First-principles data

Within PET-OMAD-S (machine-learned potential), Al5N2P3 (R3m) ([11-20] axis strained uniaxially by -1.6%) (remark: without LO-TO splitting) is found to have a highest zone-center phonon of 677 cm-1.

Within DFT (PBEsol), Zr3MnO (Pm-3m) (-3% uniaxial strain along [110], other dimensions held) (remark: without LO-TO splitting) is found to have a highest zone-center phonon of 606 cm-1.